First-principles data

Compound & Functional & Remark & Result & measured \\
\hline
rock-salt MgO & LDA+U & - & Poisson's ratio (Hill average) 0.192; longitudinal speed of sound in a polycrystal 9.804 km/s; transverse speed of sound in a polycrystal 6.052 km/s; elastic Debye temperature 955.2 K & Poisson's ratio = 0.175 (cubic, 293 K, polycrystal average from single-crystal data), longitudinal speed of sound = 9.68 km/s (periclase, 298 K, isotropic average from elastic moduli), transverse speed of sound = 6.04 km/s (rock salt, polycrystal), Debye temperature = 946 K (calorimetric, low-temperature limit) \\
2H-NbS$_{2}$ & PET-OMAD-S (machine-learned potential) & doubtful: it includes the strain energy of another functional's geometry & formation energy -1.12 eV per atom & NbS2 (phase not stated): formation enthalpy = -356 kJ/mol (298.15 K) \\